Simulation summary

With rev-vdW-DF2, we obtain for the reaction HCl* → Cl* + H* on Mo(110) precovered with 8.0 N per nm² (1.12 nm² cell) (remark: this method missed its lab check on clean surfaces' barriers) an E_TS − E(separately adsorbed products) of 1.71 eV.